{"formula": "Si(100)-(2×1) surface made up of H–Si–Si–OH dimers with all OH groups on one side of the row", "case": "band of the bend of OH bonded to Si (2 modes per cell) at the reacting site before the step O-H* + MoO2Cl2 → O-MoO2Cl* + HCl, 1.2 nm² surface cell", "xc": "DFT-PBEsol", "remark": "not checked against measurements; rough, from few k-points", "infrared intensity per cell, sum of the two in-plane polarizations [km/mol]": 220}